Calculated properties

clean Ru(0001), surface Ru atom (bonded to 9 Ru, and to Hf of the adsorbate; level with the adsorbate-free surface's top heavy atom) beside the adsorbed product of the step Hf(NMe2)4 → Hf(NMe2)3* + NMe2*, coverage 0.99 per nm²; RPBE ΔSCF on r²SCAN+rVV10 geometries (remark: its lab check passed, but had no case like this; the product may have lower forms); Ru 3d5/2 binding energy (referenced to the Fermi level, calibrated to one measured line): 279.55 eV; Ru 3d5/2 chemical shift referenced to the substrate's own Ru 3d5/2 line: -0.45 eV
clean (110) surface of RuAl, surface Ru atom (bonded to 6 Al and 4 Ru, and to W and Cl of the adsorbate; 0.2 Å above the adsorbate-free surface's top heavy atom; one of 2 alike) beside reacted WCl6 (split into Cl4W (on Al and Ru) and 2 × Cl (on Al and Ru)), coverage 1.00 per nm²; r²SCAN ΔSCF on r²SCAN+rVV10 geometries (remark: its lab check passed, but had no case like this; its calibration, in a metal, may not carry over; other products may be lower); Ru 3d5/2 binding energy (referenced to the Fermi level, calibrated to one measured line): 279.50 eV